Computed values

| Crystal | Symmetry | Functional | net magnetic moment μ [μ_B/atom] |
|---|---|---|---|
| Lu2BeZn | Fm-3m | DFT (r2SCAN) | 0.0 |